First-principles data

At the rev-vdW-DF2 level, AlH(CH3) adsorbed on Al/Ni-terminated NiAl(110) precovered with 1.2 iPr-dad per nm² (1.64 nm² cell, iPr-dad: 1,4-diisopropyl-1,4-diazabutadiene) (remark: this method missed its lab check on clean surfaces) shows a formation energy with respect to solid Al and gas-phase CH4 of -0.46 eV.

According to RPBE//rev-vdW-DF2, atomic H adsorbed on Si-terminated Mo3Si(110) precovered with 3.7 N(CH3)2 per nm² (1.35 nm² cell) (remark: the same calculation in rev-vdW-DF2 missed its lab check on clean surfaces; the search may have missed a lower arrangement of the layer) has a ΔE_form, H2(g) reference of 0.06 eV and a weakening of adsorption relative to the clean surface (positive if weaker) of 0.00 eV.

At the optB88-vdW//rev-vdW-DF2 level, Ru(CO)3(ads) on RuAl(110) with Al/Ru termination (remark: the same calculation in rev-vdW-DF2 missed its lab check) shows a ΔE_form (ref. Ru(s), CH4(g), H2O(g), H2(g)) of 3.27 eV.

According to HISS, an interface-adjacent H interstitial in the SiO2/GaN(1-100) heterostructure (3.3 Å into the amorphous SiO2 from interface 1, bonded to 1 O at charge +1, bonded to 1 Si at charge -1, Fermi level at the VBM of GaN, against H2 molecules) (remark: one site in one model; not checked against measurements) has a formation energy (q = 0) of 2.39 eV and a formation energy (q = -1) of 4.43 eV.

At the rev-vdW-DF2 level, CH3C(CH3)NCCH2 on Al/Cu-terminated η2-CuAl(001) (axis setting b < c < a) (remark: this method missed its lab check) shows a formation energy taking CH4(g), NH3(g) and H2(g) as reference states of 4.41 eV.

At the rev-vdW-DF2 level, cyclo[C(CH)CCCHCH(O)]* on Ir(100) (remark: this method missed its lab check) shows a formation energy taking CH4(g), H2O(g) and H2(g) as reference states of 7.31 eV.